unsupported 6-cation-layer (111) slab cleaved from ferroelectric o-ZrO2 (Pca21), polar axis c, with 1 × (OH⁻ added on the positive face and H⁺ added on the negative face), doped with 1 Ge for Zr per 46 Å² cell, dopants in the outermost cation layer at the polarization's negative face by one-shot HSE06 on r²SCAN+rVV10 orbitals and geometries (remark: not checked against measurements; includes a lasting rearrangement of the host) → solution energy (taking up rutile GeO2 and giving off monoclinic ZrO2) 0.544 eV per Ge